| crystal | symmetry | case | method | remark | result |
|---|---|---|---|---|---|
| rhombohedral AlMo<sub>2</sub>C (11-20) surface | No. 160 | 9.0 Å film | PBEsol | - | density of electronic states g(E) within roughly 0.2 eV on either side of the Fermi level 0.763 states/eV per atom |
| tetragonal In<sub>4</sub>Zr<sub>5</sub>Hf | No. 123 | - | PBEsol | - | density of electronic states g(E) within roughly 0.2 eV on either side of the Fermi level 0.793 states/eV per atom; VRH shear modulus G 47.47 GPa; Young's modulus (Voigt–Reuss–Hill average) 123.5 GPa; elastic tensor component C<sub>11</sub> 168.5 GPa; elastic tensor component C<sub>12</sub> 57.49 GPa; elastic tensor component C<sub>13</sub> 84.11 GPa |
| tetragonal AuMoTi<sub>2</sub> (110) surface | No. 123 | 9.1 Å film | mBEEF | - | density of electronic states g(E) within roughly 0.2 eV on either side of the Fermi level 0.742 states/eV per atom |
| orthorhombic In<sub>2</sub>ZnPdPt<sub>2</sub>Hf<sub>3</sub> | No. 38 | - | r2SCAN+SOC | - | density of electronic states g(E) within roughly 0.2 eV on either side of the Fermi level 0.262 states/eV per atom |
| monoclinic Ni<sub>2</sub>Co<sub>7</sub>Ir | No. 12 | - | r²SCAN | - | density of electronic states g(E) within roughly 0.2 eV on either side of the Fermi level 0.978 states/eV per atom; spin polarization near the Fermi level -65.67 %; maximum site-projected spin moment 1.985 Bohr magnetons |
| La2WMoC3 | Cm | (010) surface, 6.8 Å film | PBEsol | - | density of electronic states g(E) within roughly 0.2 eV on either side of the Fermi level 0.598 states/eV per atom |
| orthorhombic AlTa<sub>3</sub> | No. 63 | - | optB88-vdW | - | density of electronic states g(E) within roughly 0.2 eV on either side of the Fermi level 0.509 states/eV per atom |
| trigonal NiCo<sub>3</sub>Rh<sub>2</sub> | No. 156 | - | r²SCAN | - | density of electronic states g(E) within roughly 0.2 eV on either side of the Fermi level 0.868 states/eV per atom; spin polarization near the Fermi level -21.09 %; maximum site-projected spin moment 2.028 Bohr magnetons |
| Ti2PdCu2 | P4/nmm | - | PBEsol | - | density of electronic states g(E) within roughly 0.2 eV on either side of the Fermi level 0.534 states/eV per atom; VRH shear modulus G 63.22 GPa; Young's modulus (Voigt–Reuss–Hill average) 167.7 GPa; elastic tensor component C<sub>11</sub> 196.2 GPa; elastic tensor component C<sub>12</sub> 157.2 GPa; elastic tensor component C<sub>13</sub> 121.7 GPa |
| tetragonal AuIrTi<sub>4</sub> (101) surface | No. 123 | 11.6 Å film | PBEsol | - | density of electronic states g(E) within roughly 0.2 eV on either side of the Fermi level 0.737 states/eV per atom |
| CuAuSn | I4/mmm | (100) surface, 4.1 Å film | r2SCAN+SOC | doubtful | density of electronic states g(E) within roughly 0.2 eV on either side of the Fermi level 0.392 states/eV per atom |
| Co2PtNi2Al5 | P4/mmm | (110) surface, 8.0 Å film | HSE06 | - | density of electronic states g(E) within roughly 0.2 eV on either side of the Fermi level 0.220 states/eV per atom |
| IrMoTaTi | - | slab model of the (110) surface, about 9 Å thick | PBEsol | - | density of electronic states g(E) within roughly 0.2 eV on either side of the Fermi level 0.716 states/eV per atom |
| hexagonal IrScY (10-10) surface | No. 189 | 12.2 Å film | r2SCAN+SOC | - | density of electronic states g(E) within roughly 0.2 eV on either side of the Fermi level 0.927 states/eV per atom |
| hexagonal Ir<sub>3</sub>Ti<sub>4</sub> (10-10) surface | No. 176 | 12.9 Å film | HSE12s | - | density of electronic states g(E) within roughly 0.2 eV on either side of the Fermi level 0.439 states/eV per atom |
| monoclinic PtY<sub>2</sub>Si | No. 11 | - | r²SCAN | - | density of electronic states g(E) within roughly 0.2 eV on either side of the Fermi level 0.310 states/eV per atom |
| trigonal Cu<sub>2</sub>LaP<sub>2</sub> (11-20) surface | No. 164 | 7.9 Å film | r2SCAN+rVV10 | - | density of electronic states g(E) within roughly 0.2 eV on either side of the Fermi level 0.507 states/eV per atom |
| tetragonal RuMo<sub>4</sub>Nb<sub>5</sub> (110) surface | No. 123 | 9.0 Å film | GAM | - | density of electronic states g(E) within roughly 0.2 eV on either side of the Fermi level 0.875 states/eV per atom |
| monoclinic Ni<sub>6</sub>Fe<sub>5</sub>Mn (100) surface | No. 12 | 18.2 Å film | GAM | - | density of electronic states g(E) within roughly 0.2 eV on either side of the Fermi level 0.789 states/eV per atom; spin polarization near the Fermi level -61.49 %; maximum site-projected spin moment 3.378 Bohr magnetons |
| Au2Cu | - | (001) film, about 11 Å thick, with Zn for the outermost Au | OFR2 | - | density of electronic states g(E) within roughly 0.2 eV on either side of the Fermi level 0.306 states/eV per atom |
| rhombohedral CoLa<sub>2</sub>Ba (11-20) surface | No. 160 | 6.1 Å film | PBEsol | - | density of electronic states g(E) within roughly 0.2 eV on either side of the Fermi level 1.217 states/eV per atom |
| WPd2 | Immm | - | LDA | - | density of electronic states g(E) within roughly 0.2 eV on either side of the Fermi level 0.593 states/eV per atom; mean Fermi velocity ⟨v<sub>F</sub>⟩ 4.899 10⁵ m/s |
| rhombohedral TaSe<sub>2</sub> | No. 166 | two-dimensional crystal, 2 layers | HSE06+D3(BJ) | - | density of electronic states g(E) within roughly 0.2 eV on either side of the Fermi level 0.472 states/eV per atom |
| hexagonal WNb<sub>2</sub>HfN<sub>4</sub> | No. 187 | - | MVS | - | density of electronic states g(E) within roughly 0.2 eV on either side of the Fermi level 0.392 states/eV per atom |
| rhombohedral Cu<sub>2</sub>NiPd (10-10) surface | No. 166 | 5.2 Å film | PBEsol | - | density of electronic states g(E) within roughly 0.2 eV on either side of the Fermi level 1.015 states/eV per atom; spin polarization near the Fermi level -45.56 %; maximum site-projected spin moment 0.656 Bohr magnetons |
| cubic CaSrBa<sub>2</sub> (110) surface | No. 216 | 16.6 Å film | PBEsol | doubtful | density of electronic states g(E) within roughly 0.2 eV on either side of the Fermi level 1.560 states/eV per atom |
| monoclinic Mo<sub>2</sub>Ti<sub>3</sub>WC<sub>6</sub> (100) surface | No. 12 | 9.2 Å film | r2SCAN+SOC | - | density of electronic states g(E) within roughly 0.2 eV on either side of the Fermi level 0.385 states/eV per atom |
| tetragonal Zr<sub>5</sub>Sc<sub>4</sub> | No. 139 | - | PBEsol | - | density of electronic states g(E) within roughly 0.2 eV on either side of the Fermi level 1.332 states/eV per atom |
| trigonal Sn<sub>6</sub>Cu<sub>3</sub>AuCo<sub>2</sub> (11-20) surface | No. 149 | 10.6 Å film | rMS-RPBEl | - | density of electronic states g(E) within roughly 0.2 eV on either side of the Fermi level 0.640 states/eV per atom |
| ScRh2Si | I4/mmm | (100) surface, 8.2 Å film | mBEEF | - | density of electronic states g(E) within roughly 0.2 eV on either side of the Fermi level 0.432 states/eV per atom |
| Sc4ZrRu5 | P4/mmm | - | r2SCAN+SOC | - | density of electronic states g(E) within roughly 0.2 eV on either side of the Fermi level 0.691 states/eV per atom |
| ScRhSi3 | Cmmm | (100) surface, 5.9 Å film | HSE12s | - | density of electronic states g(E) within roughly 0.2 eV on either side of the Fermi level 0.471 states/eV per atom |